Simulation summary

Formula  Symmetry  System  Theory  Remark  ²⁹Si principal hyperfine coupling constant (smallest in magnitude) [MHz]  ²⁹Si principal hyperfine coupling constant (intermediate in magnitude) [MHz]  Largest-magnitude principal value of the ²⁹Si hyperfine tensor [MHz]
diamond cubic silicon  Fd-3m, No. 227  zinc at a substitutional site adjacent to zinc at a substitutional site, charge 0, spin 1, about D3d symmetry, nucleus: Si with 4 Si at 2.34 to 2.36 Å, 2.34 Å from the atom with the most spin, mean of 12 alike  HSE06  the ground state is unsure; probably depends on the cell's size; the isotropic part lacks core polarization  -0.20  2.80  3.23